DFT results

Calculations on the (010) surface of NiSi (Pmmn) (9.9 Å film) with PW91 yield an electronic density of states near the Fermi level (within about 0.2 eV) of 0.379 states/eV per atom.

With WC, we obtain for a (010) film of TiSi (about 10 Å thick, with Mo for the outermost Ti) an electronic density of states near the Fermi level (within about 0.2 eV) of 0.885 states/eV per atom.

With DFT-PBEsol, we obtain for the (001) surface of PtNi2 (Immm) (7.7 Å film) an electronic density of states near the Fermi level (within about 0.2 eV) of 1.713 states/eV per atom, a spin polarization P close to the Fermi level of -67.10 % and a maximum local spin moment of 0.826 μ_B.

Calculations on a (001) slab of B1 indium nitride (slab thickness = 9.3 Å) with PW91 (remark: doubtful) yield an electronic density of states near the Fermi level (within about 0.2 eV) of 0.064 states/eV per atom.